Crystal & Space group & Theory & Result & measured \\
\hline
Ca3YZr2As6 & C2/m & r2SCAN & reflectance at 450 nm 27 %; reflectance at 550 nm 42 %; reflectance at 633 nm 42 %; reflectance at 650 nm 42 % & - \\
CoCu$_2$F$_9$ & C2/m & r2SCAN+U & maximum spin moment within an atomic sphere 3.02 Bohr magnetons & - \\
LiSrInF6 & P312 & r2SCAN & shortest Li–F distance 2.04 Å; shortest In–F distance 2.08 Å; shortest Sr–F distance 2.44 Å & - \\
PaCs$_3$S$_8$ & I$\bar{4}$2m & r2SCAN+rVV10 shifted to the HSE06 gap & ordinary refractive index at 589 nm 2.18; RI at 589 nm (along c) 2.32 & - \\
HfIn$_2$I$_6$ & R$\bar{3}$ & r2SCAN+rVV10 & abs(C$_Q$) for Hf 117 MHz; position of the highest-frequency peak in the hafnium NQR spectrum 25.1 MHz; electric field gradient (EFG) V$_{zz}$ at iodine nuclei 15.2 ×10²¹ V/m²; asymmetry parameter η of the I EFG tensor 0.20; abs(C$_Q$) for I 252 MHz; position of the highest-frequency peak in the iodine NQR spectrum 75.1 MHz & - \\
AlAgCuMg$_3$Y$_3$ & P$\bar{6}$ & r2SCAN & heat of formation -0.28 eV/atom & - \\
CrLi$_2$O$_4$ & R$\bar{3}$ & r2SCAN & heat of formation -2.14 eV/atom & formation enthalpy -331.9 kcal/mol (298 K) \\
SnCo$_2$La$_2$GeC & Cm & r2SCAN & elastic stiffness C44 28.5 GPa; elastic stiffness C55 38.5 GPa; elastic stiffness C66 32.6 GPa; elastic stiffness C15 -19.9 GPa; elastic stiffness C25 1.6 GPa; elastic stiffness C35 2.9 GPa & - \\
NiBaAs & Pnma & r2SCAN+rVV10 & density of states at the Fermi energy 0.80 per eV per atom & - \\
MgScVS4 & Imma & r2SCAN & Pugh's ductility index (B/G) 2.76; longitudinal elastic wave velocity (v$_l$) 6.37 km/s; shear sound velocity 3.15 km/s; mean sound velocity v$_m$ 3.54 km/s; T$_{Debye}$ 385 K; minimum lattice thermal conductivity 0.94 W m-1 K-1 & - \\
TiNi4Ga & C2/m & r2SCAN & 3d-projected local density of states at the Fermi level per eV per titanium atom 0.65; 3d-projected local density of states at the Fermi level per eV per nickel atom 0.45; 4s-projected local density of states at the Fermi level per eV per gallium atom 0.052; 4p-projected local density of states at the Fermi level per eV per gallium atom 0.24 & - \\
MnSr$_2$BaO$_5$ & I4/mcm & r2SCAN+U shifted to the HSE06 gap & optical absorption edge at 1 μm⁻¹ (direct transitions only) 2.77 eV; calculated optical absorption onset relative to E$_g$ 0.06 eV; optical absorption edge at 10 μm⁻¹ (direct transitions only) 2.93 eV; α$_{direct}$ at λ = 589 nm 0.00 per μm; photovoltaic efficiency limit of a 0.5 μm film from direct optical transitions 7.2 % & - \\